{"formula": "4H-SiC", "sg": "P63mc", "case": "interstitial Ga, in the lowest form on its migration path", "xc": "r2SCAN", "remark": "a rival form or path lies close; not checked against measurements", "lowest principal value of the elastic dipole (positive if it expands the crystal) (charge +3, Fermi level at the valence band top) [eV]": 9.5, "middle principal value of the elastic dipole (positive if it expands the crystal) (charge +3, Fermi level at the valence band top) [eV]": 22.1, "highest principal value of the elastic dipole (positive if it expands the crystal) (charge +3, Fermi level at the valence band top) [eV]": 23.0}
{"formula": "beta-Si3N4", "case": "magnesium dopant on a silicon site (Mg_{Si}), most favourable atomic arrangement for each defect charge", "xc": "HSE06", "remark": "not checked against measurements", "lowest principal value of the elastic dipole (positive if it expands the crystal) (charge -2, Fermi level at the valence band top) [eV]": 11.5, "middle principal value of the elastic dipole (positive if it expands the crystal) (charge -2, Fermi level at the valence band top) [eV]": 17.7, "highest principal value of the elastic dipole (positive if it expands the crystal) (charge -2, Fermi level at the valence band top) [eV]": 19.8}
{"formula": "InGaZnO4", "sg": "#10", "case": "chromium at an interstitial site (Cr_{i}), ordered cation arrangement, most stable configuration along its hopping path", "xc": "r2SCAN", "remark": "depends on the cell's size; a rival form or path lies close; the supercell may bias an open shell's anisotropy; not checked against measurements", "lowest principal value of the elastic dipole (positive if it expands the crystal) (charge +3, Fermi level at the valence band top) [eV]": 7.6, "middle principal value of the elastic dipole (positive if it expands the crystal) (charge +3, Fermi level at the valence band top) [eV]": 14.6, "highest principal value of the elastic dipole (positive if it expands the crystal) (charge +3, Fermi level at the valence band top) [eV]": 55.6}
{"formula": "wurtzite AlN", "sg": "#186", "case": "boron dopant on an aluminum site (B_{Al}), most favourable atomic arrangement for each defect charge", "xc": "DD-r2SCAN", "remark": "not checked against measurements", "lowest principal value of the elastic dipole (positive if it expands the crystal) (charge 0) [eV]": -14.3, "middle principal value of the elastic dipole (positive if it expands the crystal) (charge 0) [eV]": -14.3, "highest principal value of the elastic dipole (positive if it expands the crystal) (charge 0) [eV]": -12.8}
{"formula": "cubic In2O3", "case": "lithium dopant on an indium site (Li_{In}), most favourable atomic arrangement for each defect charge", "xc": "DD-r2SCAN", "remark": "not checked against measurements", "lowest principal value of the elastic dipole (positive if it expands the crystal) (charge 0) [eV]": -10.1, "middle principal value of the elastic dipole (positive if it expands the crystal) (charge 0) [eV]": -1.9, "highest principal value of the elastic dipole (positive if it expands the crystal) (charge 0) [eV]": 1.6}
{"formula": "monoclinic HfO2", "sg": "P21/c", "case": "F on O's site next to Ti on Hf's site, in its lowest form at each charge", "xc": "HSE06", "remark": "the supercell may bias an open shell's anisotropy; not checked against measurements", "lowest principal value of the elastic dipole (positive if it expands the crystal) (charge -1, Fermi level at the valence band top) [eV]": -0.5, "middle principal value of the elastic dipole (positive if it expands the crystal) (charge -1, Fermi level at the valence band top) [eV]": 1.4, "highest principal value of the elastic dipole (positive if it expands the crystal) (charge -1, Fermi level at the valence band top) [eV]": 6.8}
{"formula": "wurtzite GaN", "sg": "#186", "case": "complex formed by a germanium dopant on a gallium site and a gallium monovacancy (Ge_{Ga}–V_{Ga}), most favourable atomic arrangement for each defect charge", "xc": "r2SCAN", "remark": "not checked against measurements", "lowest principal value of the elastic dipole (positive if it expands the crystal) (charge 0) [eV]": -0.4, "middle principal value of the elastic dipole (positive if it expands the crystal) (charge 0) [eV]": -0.2, "highest principal value of the elastic dipole (positive if it expands the crystal) (charge 0) [eV]": 3.4}
{"formula": "A-La2O3", "case": "sodium at an interstitial site (Na_{i}), in the most stable geometry along its diffusion pathway", "xc": "PBEsol", "remark": "not checked against measurements", "lowest principal value of the elastic dipole (positive if it expands the crystal) (charge +1, Fermi level at the valence band top) [eV]": 4.4, "middle principal value of the elastic dipole (positive if it expands the crystal) (charge +1, Fermi level at the valence band top) [eV]": 5.1, "highest principal value of the elastic dipole (positive if it expands the crystal) (charge +1, Fermi level at the valence band top) [eV]": 5.1}
{"formula": "zinc-blende GaP", "sg": "F-43m", "case": "interstitial N, in the lowest form on its migration path", "xc": "r2SCAN", "remark": "not checked against measurements", "lowest principal value of the elastic dipole (positive if it expands the crystal) (charge 0) [eV]": -1.8, "middle principal value of the elastic dipole (positive if it expands the crystal) (charge 0) [eV]": 6.6, "highest principal value of the elastic dipole (positive if it expands the crystal) (charge 0) [eV]": 13.2}
{"formula": "C", "sg": "Fd-3m", "case": "O on C's site next to O on C's site, in its lowest form at each charge", "xc": "HSE06", "lowest principal value of the elastic dipole (positive if it expands the crystal) (charge +2, Fermi level at the valence band top) [eV]": -2.2, "middle principal value of the elastic dipole (positive if it expands the crystal) (charge +2, Fermi level at the valence band top) [eV]": -2.2, "highest principal value of the elastic dipole (positive if it expands the crystal) (charge +2, Fermi level at the valence band top) [eV]": 27.8}
{"formula": "alpha-Al2O3", "case": "lithium dopant on an aluminum site (Li_{Al}), most favourable atomic arrangement for each defect charge", "xc": "HSE06", "remark": "not checked against measurements", "lowest principal value of the elastic dipole (positive if it expands the crystal) (charge -2, Fermi level at the valence band top) [eV]": -3.3, "middle principal value of the elastic dipole (positive if it expands the crystal) (charge -2, Fermi level at the valence band top) [eV]": 12.9, "highest principal value of the elastic dipole (positive if it expands the crystal) (charge -2, Fermi level at the valence band top) [eV]": 12.9}
{"formula": "diamond cubic Si", "case": "nitrogen-vacancy complex (N_{Si}–V_{Si}), most favourable atomic arrangement for each defect charge", "xc": "r2SCAN", "lowest principal value of the elastic dipole (positive if it expands the crystal) (charge +1, Fermi level at the valence band top) [eV]": -26.0, "middle principal value of the elastic dipole (positive if it expands the crystal) (charge +1, Fermi level at the valence band top) [eV]": -26.0, "highest principal value of the elastic dipole (positive if it expands the crystal) (charge +1, Fermi level at the valence band top) [eV]": 1.3}